First-principles data

- Ba₂Pd₃ZnSn₄ (P4̄m2): r²SCAN states at the Fermi level per eV per atom of its element (Ba 5d) 0.51, states at the Fermi level per eV per atom of its element (Pd 4d) 0.25, states at the Fermi level per eV per atom of its element (Zn 3d) 0.011, states at the Fermi level per eV per atom of its element (Sn 5s) 0.049, states at the Fermi level per eV per atom of its element (Sn 5p) 0.58